## K₂NaSbCl₆ (space group P2₁/c, no. 14)
r2SCAN+rVV10 results
n(K 3p) per atom summed over filled states: 6.0
VBM-referenced center of mass of the occupied K 3p partial DOS: -12.10 eV
n(Sb 5s) per atom summed over filled states: 2.0
VBM-referenced center of mass of the occupied Sb 5s partial DOS: -6.85 eV
n(Sb 5p) per atom summed over filled states: 1.9
n(Cl 3p) per atom summed over filled states: 5.6

## YZnPO (space group R-3m, no. 166)
r²SCAN results
electron band mass: 0.87 m₀